{"compound": "ZrSi2O6", "space_group": "C222", "method": "r2SCAN+rVV10", "remark": "doubtful", "hole conductivity effective mass (directional harmonic mean) [m_e]": 1.915}
{"compound": "ordered AlP0.5As0.5", "space_group": "R3m", "method": "r2SCAN", "hole conductivity effective mass (directional harmonic mean) [m_e]": 0.307}
{"compound": "Ge1 O4 Zr1", "space_group": "R-3m", "system": "shear strain of +3.6% between the [1-100] and [0001] directions", "method": "LDA", "remark": "doubtful", "hole conductivity effective mass (directional harmonic mean) [m_e]": 2.323}
{"compound": "Cl4 Zr1", "space_group": "P2/c", "system": "-3% [100] uniaxial strain", "method": "PBE+D3(BJ)", "remark": "doubtful", "hole conductivity effective mass (directional harmonic mean) [m_e]": 1.901}
{"compound": "Hf1 O4 Sn1", "space_group": "I41/a", "system": "under 8 GPa pressure", "method": "PBEsol", "hole conductivity effective mass (directional harmonic mean) [m_e]": 1.850}
{"compound": "As2Sb2S3Te2Se", "system": "sheet", "method": "GLLB-SC", "hole conductivity effective mass (directional harmonic mean) [m_e]": 0.274}
{"compound": "ordered BaZr0.5Ti0.5O3", "space_group": "Fm-3m", "system": "+0.5% equibiaxial strain in (001)", "method": "SCAN", "remark": "doubtful", "hole conductivity effective mass (directional harmonic mean) [m_e]": 1.245}
{"compound": "Mg1 Pb4 Se3 Te2", "space_group": "Cm", "system": "shear strain of +1.5% between the [100] and [010] directions", "method": "LDA", "hole conductivity effective mass (directional harmonic mean) [m_e]": 0.197}
{"compound": "MgCdS2", "space_group": "R3m", "system": "+2% biaxial strain in the (0001) plane", "method": "RPBE", "hole conductivity effective mass (directional harmonic mean) [m_e]": 0.484, "elastic strain energy [meV/atom]": 5.675, "average in-plane stress (tensile positive) [GPa]": 1.755}
{"compound": "Lu1 O7 Sc1 Si2", "space_group": "C2/c", "method": "mBJ", "hole conductivity effective mass (directional harmonic mean) [m_e]": 2.696}
{"compound": "Br4 Cd1 Pb1", "system": "2D sheet", "method": "GLLB-SC", "hole conductivity effective mass (directional harmonic mean) [m_e]": 1.214}
{"compound": "ordered AlP0.25As0.75", "space_group": "Cm", "system": "cell parameters taken from Ga4PAs3", "method": "PBE", "hole conductivity effective mass (directional harmonic mean) [m_e]": 0.251}
{"compound": "Zn3SiO5", "space_group": "P4/nmm", "system": "+0.5% biaxial strain in the (001) plane", "method": "LDA", "remark": "doubtful", "hole conductivity effective mass (directional harmonic mean) [m_e]": 1.421}
{"compound": "ordered Mg0.25Cd0.5Zn0.25O", "space_group": "P3m1", "method": "r2SCAN+D3(BJ)", "hole conductivity effective mass (directional harmonic mean) [m_e]": 0.586}
{"compound": "ordered InSe0.5S0.5", "system": "2D sheet, in-plane εxx = εyy = +1.5%", "method": "optB88-vdW", "hole conductivity effective mass (directional harmonic mean) [m_e]": 3.205}
{"compound": "ScCu3Se3", "space_group": "R-3", "system": "at 10 GPa", "method": "vdW-DF", "hole conductivity effective mass (directional harmonic mean) [m_e]": 0.307}
{"compound": "Au1 Na1 O8 Re2", "space_group": "I-4", "system": "under 3 GPa pressure", "method": "PBE", "remark": "doubtful", "hole conductivity effective mass (directional harmonic mean) [m_e]": 3.845}
{"compound": "cubic SrHfO3", "method": "WC", "remark": "doubtful", "hole conductivity effective mass (directional harmonic mean) [m_e]": 1.201}
{"compound": "hexagonal BN", "system": "under 4.5 GPa pressure", "method": "LDA", "remark": "doubtful", "hole conductivity effective mass (directional harmonic mean) [m_e]": 0.822}
{"compound": "ordered CuIn0.5Al0.5O2", "space_group": "C2/m", "method": "r2SCAN", "remark": "doubtful", "hole conductivity effective mass (directional harmonic mean) [m_e]": 2.940}
{"compound": "S1 Se1 Sn1", "space_group": "Cm", "system": "+2% equibiaxial strain in (001)", "method": "r2SCAN+D3(BJ)", "hole conductivity effective mass (directional harmonic mean) [m_e]": 0.471, "elastic strain energy [meV/atom]": 4.150, "average in-plane stress (tensile positive) [GPa]": 1.314}
{"compound": "B6 Ba2 Mg1 O12", "space_group": "R-3", "system": "under 3 GPa pressure", "method": "PBE", "hole conductivity effective mass (directional harmonic mean) [m_e]": 2.734}
{"compound": "Al1 Cu1 O6 Ti2", "space_group": "R3", "system": "-0.75% equibiaxial strain in (0001)", "method": "r2SCAN", "remark": "doubtful: two programs disagree under PBEsol", "hole conductivity effective mass (directional harmonic mean) [m_e]": 4.349}
{"compound": "CdHg5Te6", "space_group": "C2", "system": "+2% biaxial strain in the (001) plane", "method": "LDA", "hole conductivity effective mass (directional harmonic mean) [m_e]": 0.576, "elastic strain energy [meV/atom]": 5.224, "average in-plane stress (tensile positive) [GPa]": 1.387}
{"compound": "Hf4Zr2SiGeO16", "space_group": "P-4m2", "method": "r2SCAN", "hole conductivity effective mass (directional harmonic mean) [m_e]": 3.007}
{"compound": "O10 Ta3 V1", "space_group": "Cm", "method": "PBE", "remark": "doubtful", "hole conductivity effective mass (directional harmonic mean) [m_e]": 2.423}
{"compound": "ordered ZnSe0.75Te0.25", "space_group": "P3m1", "method": "PBE", "hole conductivity effective mass (directional harmonic mean) [m_e]": 0.264}
{"compound": "Al1 As2 Ga2 P1", "space_group": "Pm", "method": "PBE", "hole conductivity effective mass (directional harmonic mean) [m_e]": 0.158, "shear modulus (VRH average) [GPa]": 43.40, "Hill-averaged Young's modulus [GPa]": 107.4, "VRH Poisson's ratio": 0.237, "Vickers hardness HV from an empirical formula [GPa]": 6.553}
{"compound": "TlInSeTe", "space_group": "Ima2", "method": "PBEsol", "remark": "doubtful: the gap is so narrow that the bands may be inverted", "hole conductivity effective mass (directional harmonic mean) [m_e]": 0.314}
{"compound": "cubic Mg2Ge", "system": "under 1.5 GPa pressure", "method": "r2SCAN", "hole conductivity effective mass (directional harmonic mean) [m_e]": 0.210, "melting point [K]": 1514, "observed": "Mg2Ge (CaF2 type, Fm-3m) at ambient pressure: hole mass = 0.31 m_e (single value for the two degenerate upper valence bands); Mg2Ge (cubic, Fm-3m) at ambient pressure: melting point = 1115 °C"}
{"compound": "LaScAl2O6", "space_group": "Imm2", "method": "PBEsol", "hole conductivity effective mass (directional harmonic mean) [m_e]": 1.092}
{"compound": "B1 CsI", "system": "-3% equibiaxial strain in (001)", "method": "r2SCAN", "hole conductivity effective mass (directional harmonic mean) [m_e]": 1.153, "elastic strain energy [meV/atom]": 10.44, "average in-plane stress (tensile positive) [GPa]": -0.997}